Computed values

* amorphous SiO2 with a methylated surface, used as a model of SiOCH, having 2.8 Si-CH3 and 1.4 OH per square nanometer, reaction O-H* + PCl3 → O-PCl2* + HCl, 1.45 nm² periodic slab, gas held at 10 Pa: transition-state theory on ωB97M-V//r²SCAN+rVV10 (remark: r2SCAN+rVV10 missed its lab check on sticking probabilities; one patch of a glass that a learned potential made; the slab may have a lower form) log10 of the net rate per site in s⁻¹ at 150 °C, ignoring competing reactions -13.3, log10 of the net rate per site in s⁻¹ at 250 °C, ignoring competing reactions -10.8, log10 of the net rate per site in s⁻¹ at 350 °C, ignoring competing reactions -9.1, log10 of the net rate per site in s⁻¹ at 450 °C, ignoring competing reactions -7.9
* amorphous InGaZnO4 of low density (5.24 g/cm³), Ga atom (bonded to 4 O; 3.98 Å from the defect) at an O vacancy (charge +2; the missing O was bonded to 1 In, 1 Ga and 1 Zn; nearest metals In at 2.5 Å, Zn at 2.7 Å, Ga at 2.8 Å, Zn at 3.0 Å and In at 3.1 Å): LAK on r²SCAN geometries (remark: such values missed their lab check; a learned potential made the glass) ⁷¹Ga quadrupole coupling C_Q (eQV_zz/h) -17.7 MHz
* gas-phase ion-pair formation e⁻ + HfMe3 → HfMe2⁺ + CH3⁻ + e⁻: CCSD(T)//ωB97X-D3(BJ) (remark: not checked against measurements) thermochemical threshold at 0 K 9.47 eV
* rutile TiO2–GeO2 with (100) superlattice ordering, layer thicknesses of 5 and 1 cation planes, stress-free P2/m structure, axes labeled as in ideal rutile: r²SCAN+rVV10 (remark: this method missed its lab check; undoped rutile TiO2 comes out much too soft) soft-mode frequency ωs in the a direction 202 cm⁻¹, ω_soft (E ∥ b) 150 cm⁻¹, soft-mode frequency along the c axis 81 cm⁻¹, Δε_soft/ε_ion along a 0.33, b-axis soft-mode contribution normalized to the b-axis ionic dielectric constant 0.11, soft-mode share of the c-axis lattice permittivity 0.19
* polar o-Hf0.25Zr0.75O2 with 6.25% of the cations replaced by Ce, unstressed, disorder represented by a single Zr23Hf7Ce2O64 quasirandom cell: r²SCAN+rVV10 density 7.060 g/cm³, ω_eff of the polar phonons 299 cm⁻¹
* alpha-alumina (R-3c), rhodium atom occupying an aluminum lattice site (Rh_Al), most favourable atomic arrangement for each defect charge: HSE (remark: not checked against measurements) (0/-) thermodynamic transition level above the valence band edge 5.37 eV, pressure derivative of the (0/-1) level position above the valence-band maximum 25 meV/GPa, pressure coefficient of the depth of the (0/-1) charge transition level below the conduction band edge 26 meV/GPa
* trigonal Ni2Al3 (P-3m1), (10-11) slab, outer planes as cut: Al/Al2/Ni/Ni at depths of 0.0/0.1/1.4/1.5 Å, axes: 4.0 × 4.0 × 4.9 Å: rev-vdW-DF2 (remark: not checked against measurements) E_surf (at mid-range chemical potentials) 1.60 J m-2, E_surf (Al-poor limit) 1.81 J m-2, E_surf (Al-rich limit) 1.39 J m-2
* silicon at a Σ3 (112)[1-10] symmetrical tilt grain boundary in face-centered cubic rhodium, dopant on Rh site, 2.83 dopant atoms/nm²: PBEsol + Landauer transport (remark: the same calculation in r2SCAN missed its lab check on pure metals' clean boundaries; may not be converged) excess specific resistance relative to the clean boundary 0.101 fΩ m², specific resistance 0.486 fΩ m², average probability of electron reflection 52.8 %, Landauer conductance per unit cross-sectional area 1.086 ×10¹⁵ S/m²
* reaction Ru(PhEt)(chd)* → Ru(chd)* + PhEt* on Ru(0001) precovered with 1.3 PhEt per nm², 1.59 nm² cell, PhEt: ethylbenzene, chd: 1,3-cyclohexadiene: RPBE//rev-vdW-DF2 (remark: the clean surface's value is doubtful; the saddle is mainly another motion than the bond's breaking) transition-state energy relative to that on the clean surface, both referenced to the gas phase 0.61 eV
* carbon at the coincidence-lattice interface of iridium (111) with the nitrogen-terminated (111) face of TiN, A = 1.02 nm² per solute, coincidence lattice of 16:13 surface meshes, azimuthal rotation 13.9°, TiN strained by 0.8% and 0.8%: r²SCAN (remark: this method missed its lab check; an idealized interface, with no sites tried inside the TiN) ΔW_sep per solute atom (Rice-Wang), solute on the Ir fracture surface, negative for embrittlement -1.14 eV, ΔW_sep per unit area, solute staying with the Ir slab on separation -0.18 J m-2
* gold (100) surface, bare before adsorption, with 8.9 × 10¹⁴ Br atoms/cm² adsorbed, reaction 1/2 Br2(g) → Br(surface), 1.34 nm^2 surface supercell: rev-vdW-DF2//r²SCAN+rVV10 (remark: r2SCAN+rVV10 missed its lab check; a rebuilt layer, which a real surface needn't reach) coverage-averaged reaction energy, 0 → this coverage -0.92 eV, incremental reaction energy, averaged from 5.9 per nm² up to this coverage -0.34 eV
* interstitial hydrogen in amorphous indium gallium zinc oxide (In:Ga:Zn = 3:1:2), structure 1, 168 atoms per cell: HSE06 + transition-state theory with r²SCAN prefactors (remark: a learned potential made the glass; the activation energy is too high, to judge by measurements) Arrhenius Ea of defect diffusivity D, charge +1, 100–400 °C 0.91 eV, log10 of the Arrhenius prefactor of the diffusivity in cm²/s for charge +1 between 100 and 400 °C -2.6
* the gas-phase ion-pair formation e⁻ + RhH(CO) → RhH⁻ + CO⁺ + e⁻: CCSD(T)//ωB97X-D3(BJ) (remark: not checked against measurements; some of this molecule's thresholds have a large triples correction; spin-contaminated) thermochemical threshold at 0 K 15.19 eV
* AlCl3 adsorbed on AlN(0001), with three F for every four top Al atoms, coverage 1.00 per nm², intact: ωB97M-V//r²SCAN+rVV10 (remark: not checked against measurements; partly dissociated, with a bond stretched by over 18%; the slab has an unscreened polarization field; at best metastable, as a reacted form is lower in r2SCAN+rVV10; a bond of the surface opens) adsorption energy relative to ½ Al2Cl6 -2.97 eV
* In-Ga-Zn oxide (amorphous, 1:2:1 metal atomic ratio), O atom (bonded to 2 In and 2 Ga at 1.90 to 2.47 Å), defect-free, melt-quenched sample 3: HSE06 on r²SCAN geometries (remark: such values missed their lab check; a learned potential made the glass) C_Q(¹⁷O) 3.38 MHz
* antipolar orthorhombic Pbca Hf0.5Zr0.5O2 with 1.56% uncompensated O vacancies on the O sites, polar-phase (001) in-plane lattice, ε∥ = -2%, this phase in its lowest-energy epitaxial orientation, single quasirandom Hf16Zr16O63 supercell: HSE06 on r²SCAN+rVV10 geometries (remark: not checked against measurements) top of the occupied states relative to that of the polar orthorhombic Pca2_1 film, anion-aligned -0.01 eV, ΔE_CBM vs polar Pca21 film (anion alignment) -0.09 eV
* threefold-coordinated Si with two O and one Si neighbours and an unpaired dangling bond, near the SiO2/Si(110) interface, 1.4 Å into the amorphous SiO2 from interface 1, total charge 0, reaction: Si-H + H′2 → Si-H′ + HH′: HISS + transition-state theory with a kT/h prefactor (remark: one path at one site in one model; the same calculation in HSE06 missed its lab check) lg(kf/s⁻¹), ZPE-corrected, at 125 °C -14.2, lg(kf/s⁻¹), ZPE-corrected, at 400 °C -2.9, common logarithm of the zero-point-corrected back-reaction rate in s⁻¹ at 125 °C -19.9, common logarithm of the zero-point-corrected back-reaction rate in s⁻¹ at 400 °C -6.3
* amorphous SiO2 with one OH group to six Si (modelled as Si36O75H6), reaction Si-O + H2O → Si-OH + H-O of one molecule with one Si-O bond, at the bond with the lowest transition state found: r²SCAN on r²SCAN+rVV10 geometries (remark: barely checked against measurements; the glass is a bond-switching model; probably about 0.2 eV too low, to judge by coupled cluster on molecules) reaction barrier measured from the molecule's most stable state beside the bond 0.73 eV
* gas-phase dissociation SiH3(NEtMe) → SiH2(NEtMe) + H: CCSD(T)//ωB97X-D3(BJ) (remark: not checked against measurements) dissociation energy at 0 K 3.79 eV
* monoclinic (P21/c) ZrO2 with Ba on 3.12% of the cation sites and compensating vacancies on 1.56% of the O sites, clamped to the polar phase's (001) plane at 0% biaxial strain, in its own lowest orientation, one quasi-random Zr31BaO63 cell: GGA-PBEsol (remark: not checked against measurements) energy difference from the polar Pca2_1 film, E − E_film(Pca2_1) -32.6 meV per formula unit
* SiBr4 adsorbed on a bare anatase TiO2(101) slab, not dissociated, surface concentration 0.86E14 cm-2: r²SCAN+rVV10 (remark: at best metastable, as a reacted form is lower in r2SCAN+rVV10) substrate deformation energy E_def,sub 1.53 eV, deformation energy of the adsorbate 2.50 eV, interaction energy of adsorbate and substrate frozen in their adsorbed geometries -5.16 eV, nonlocal dispersion contribution to the adsorption energy -0.59 eV, ΔZPVE upon adsorption 0.02 eV, ω_max of the adsorbate (harmonic) 802 cm⁻¹
* cubic silicon (Fd-3m), 1/2[1-10](111) slip, shuffle-set slip, εzz = −3% (z along the slip-plane normal), with the work term for the corresponding constant stress: r²SCAN (remark: not checked against measurements) γ_usf with in-plane atomic positions held fixed and relaxation along the plane normal 1753 mJ/m², normalized displacement at the GSFE curve maximum, with atoms relaxed only normal to the fault plane 0.5, theoretical shear strength from the maximum slope of the γ-surface slip path, with relaxation only perpendicular to the slip plane 15.94 GPa
* uncovered W(100) substrate, recoil ejection of W from the surface, topmost W, 9-fold coordinated to W atoms of the surface, recoiling along the outward normal with an initial 8.911 eV, lateral cell area 0.80 nm², 0 K, single MD trajectory: r²SCAN molecular dynamics outward normal displacement of W at t = 192.06 fs 3.52 angstrom, outward normal displacement of W at t = 246.06 fs 4.02 angstrom
* isolated neutral Mn–I atom pair, positive sign corresponds to δ+ on I, lowest electronic state obtained: scalar-relativistic r²SCAN μ at 1.3 Å separation -0.47 D, μ at 1.4 Å separation -1.47 D, μ at 1.5 Å separation -1.83 D, μ at 1.6 Å separation -2.05 D, μ at 1.8 Å separation -2.33 D, μ at 2 Å separation -2.39 D
* non-crystalline Si3N4 with 4.3 surface NH2 and 4.3 surface NH per square nanometer, HfCl4 adsorbed on a full inhibitor layer of pivalic acid (bound by tBuCOOH + NH2* → C5H9O2* + NH3; 3.4 per nm²), simulation cell cross-section 1.16 nm²: rev-vdW-DF2//r²SCAN+rVV10 (remark: not checked against measurements; one patch of a glass that a learned potential made; the slab has a lower form) ΔE_ads for the molecularly adsorbed state (negative = stable) -0.33 eV
* reaction IrF2* + H* → IrF* + HF* on Ir(211) precovered with 3.7 N per nm², cell cross-section 1.09 nm^2: optB88-vdW//rev-vdW-DF2 (remark: this method puts whole depositions too far uphill; an adsorbed state may be short-lived) reaction energy for separately adsorbed reactants and products -0.40 eV
* gaseous FeF2(CO)3, name: tricarbonyldifluoroiron: ωB97M-V//ωB97X-D3(BJ) (remark: not checked against measurements; far from the other functionals; a ground state's spin is unsure) adiabatic electron affinity (EA_a) 1.55 eV
* the reaction MoO(Cp)* → MoO* + (Cp)* on Mo(321): RPBE//rev-vdW-DF2 (remark: this method puts whole depositions too far uphill) reaction energy for separately adsorbed reactants and products -0.71 eV
* Cu (Fm-3m), in compression along [110], other stresses relaxed: r²SCAN (remark: past the first instability in r2SCAN) σ_true (compression positive) at compressive strain ε = 20% 135.3 GPa, σ_true (compression positive) at compressive strain ε = 22% 170.4 GPa, σ_true (compression positive) at compressive strain ε = 24% 213.1 GPa, σ_true (compression positive) at compressive strain ε = 26% 264.1 GPa, σ_true (compression positive) at compressive strain ε = 28% 325.1 GPa, σ_true (compression positive) at compressive strain ε = 30% 397.2 GPa
* SiCl2I2 adsorbed on Si-terminated ZrSi2(021) (axes c < a < b): RPBE//rev-vdW-DF2 (remark: the same calculation in rev-vdW-DF2 missed its lab check) Ead (negative = bound) 0.49 eV, formation energy (gas-phase reference states: HCl, SiH4, HI, H2) -2.01 eV
* gaseous sulfur hexafluoride (SF6), F atom (bonded to S; one of 6 alike), single molecule in vacuum: r²SCAN ΔSCF on r²SCAN+rVV10 geometries F 1s core ionization energy (vacuum-level reference, calibrated using one measured peak) 694.88 eV, EB(F 1s) − EB(F 1s, F bonded to H in HF gas) 0.57 eV, ΔBE_initial(F 1s) vs. F bonded to H in HF(g) 2.03 eV, core-hole screening part of the F 1s CLS relative to F bonded to H in an isolated HF molecule -1.46 eV
* uptake of one C2H5NO2 molecule by [Ti(OH)4(H2O)2](aq) to produce [Ti(C2H4NO2)(OH)3(H2O)](aq) with loss of 2 H2O, ligand, in any protonation state: acetohydroxamate: ωB97M-V/SMD//B3LYP-D4 with no outer waters (remark: not checked against measurements, and ωB97M-V/SMD's mean absolute error on binding constants is 8.1 log units) logarithm of the equilibrium constant (log_10 K) at 25 °C 11.1, standard Gibbs free energy of reaction at 25 °C -63.3 kJ/mol